α-gallium(III) nitride, Ga-site Nb (Nb_Ga), charge 0, spin 1, about C3v symmetry, nucleus: Ga with 4 N at 1.94 to 1.97 Å, 3.09 Å from the atom with the most spin, mean of 3 alike; HSE06 hybrid DFT (remark: the isotropic part lacks core polarization); smallest-magnitude principal value of the ⁶⁹Ga hyperfine tensor 55.3 MHz; gallium-69 hyperfine parameter along the principal axis of second-strongest coupling 55.9 MHz; ⁶⁹Ga A-tensor eigenvalue of largest magnitude 60.3 MHz
beta-gallium(III) oxide, complex of Ga-site Zn and a Li interstitial defect (Zn_Ga–Li_i), charge +2, spin 1, on the Ga site with 4 O at a mean 1.84 Å, about Cs symmetry, nucleus: Ga with 4 O at 1.82 to 1.86 Å, 3.25 Å from the atom with the most spin, mean of 2 alike; HSE06 hybrid DFT (remark: the isotropic part lacks core polarization); smallest-magnitude principal value of the ⁶⁹Ga hyperfine tensor -9.87 MHz; gallium-69 hyperfine parameter along the principal axis of second-strongest coupling -10.5 MHz; ⁶⁹Ga A-tensor eigenvalue of largest magnitude -10.7 MHz
HfZrO4 (space group Pc), Ga on Hf's site next to N on O's site, polar orthorhombic phase, Hf and Zr in alternate (001) planes, charge -1, spin 1/2, on the O site with 2 Hf and 1 Zr at a mean 2.11 Å, about C1 symmetry, nucleus: Ga with 1 N at 1.95 Å and 5 O at 2.00 to 2.15 Å, part of the defect, 1.95 Å from the atom with the most spin; HSE06 hybrid DFT (remark: this charge is never the stable one; the isotropic part lacks core polarization); smallest-magnitude principal value of the ⁶⁹Ga hyperfine tensor -165 MHz; gallium-69 hyperfine parameter along the principal axis of second-strongest coupling -172 MHz; ⁶⁹Ga A-tensor eigenvalue of largest magnitude -174 MHz
m-zirconium dioxide, complex of O-site Cl and Zr-site Ga (Cl_O–Ga_Zr), charge +1, spin 1/2, on the O site with 3 Zr at a mean 2.09 Å, about C1 symmetry, nucleus: Ga with 4 O at 1.89 to 2.07 Å and 1 Cl at 2.34 Å, part of the defect, 2.57 Å from the atom with the most spin; HSE06 hybrid DFT (remark: this charge is never the stable one; the isotropic part lacks core polarization); smallest-magnitude principal value of the ⁶⁹Ga hyperfine tensor -26.8 MHz; gallium-69 hyperfine parameter along the principal axis of second-strongest coupling -28.8 MHz; ⁶⁹Ga A-tensor eigenvalue of largest magnitude -29.0 MHz
ZB gallium(III) arsenide, complex of Ga on the As site and Ga-site Zn (Ga_As–Zn_Ga), charge 0, spin 1/2, about Cs symmetry, nucleus: Ga with 3 Ga at 2.40 to 2.50 Å, part of the defect and with the most spin; HSE06 hybrid DFT (remark: probably depends on the cell's size; the isotropic part lacks core polarization); smallest-magnitude principal value of the ⁶⁹Ga hyperfine tensor 36.2 MHz; gallium-69 hyperfine parameter along the principal axis of second-strongest coupling -202 MHz; ⁶⁹Ga A-tensor eigenvalue of largest magnitude -216 MHz
alpha-quartz silicon dioxide (space group P3221), complex of Si-site Ga and Si-site Ge (Ga_Si–Ge_Si), charge +1, spin 1, about C1 symmetry, nucleus: Ga with 4 O at 1.73 to 1.95 Å, part of the defect, 1.95 Å from the atom with the most spin; HSE06 hybrid DFT (remark: the isotropic part lacks core polarization); smallest-magnitude principal value of the ⁶⁹Ga hyperfine tensor -69.0 MHz; gallium-69 hyperfine parameter along the principal axis of second-strongest coupling -71.6 MHz; ⁶⁹Ga A-tensor eigenvalue of largest magnitude -73.5 MHz
wurtzite AlN (space group P63mc), Ga on Al's site next to Zr on Al's site, charge 0, spin 1/2, about Cs symmetry, nucleus: Ga with 4 N at 1.92 to 1.96 Å, part of the defect, 3.32 Å from the atom with the most spin; HSE06 hybrid DFT (remark: the isotropic part lacks core polarization); smallest-magnitude principal value of the ⁶⁹Ga hyperfine tensor 97.1 MHz; gallium-69 hyperfine parameter along the principal axis of second-strongest coupling 97.7 MHz; ⁶⁹Ga A-tensor eigenvalue of largest magnitude 110 MHz